First-principles data

compound & symmetry & case & method & remark & result & experimental value \\
\hline
AsKLa & Imm2, no. 44 & under 6 GPa & r2SCAN+D3(BJ) & doubtful: the average over energy may be far from the value at the Fermi level itself, and can even change the other way & density of states within about 0.2 eV of the Fermi level 0.483 states/eV per atom & - \\
Al3GaNPAs2 & Cm & - & LAK & - & median energy of the optical transitions 5.421 eV & - \\
CH6F6N3As & R-3m & - & HSE06+D3 & - & calculated band gap 5.26 eV & - \\
Ba$_2$LaO$_6$Ta & R$\bar{3}$, no. 148 & uniaxially strained by -0.75% along [1$\bar{1}$00] & evGW0@r2SCAN & - & calculated smallest direct gap 5.517 eV & - \\
CuMgSTe & P4/mmm, no. 123 & - & DFT (PBEsol) & - & volume 19.4 Å³/atom & - \\
CdMgO2 & Cmc21 & - & DFT (r2SCAN) & - & volume 13.0 Å³/atom & - \\
R-Nb$_2$O$_5$ & - & - & r2SCAN+rVV10 & - & mean electron effective mass 0.65 m_e & Nb2O5 (phase not stated): electron mass = 3 m_e (density-of-states) \\
AlCo$_5$NbPt & Amm2, no. 38 & - & DFT (LDA) & doubtful: it includes the strain energy of another functional's geometry & formation energy -0.23 eV/atom & - \\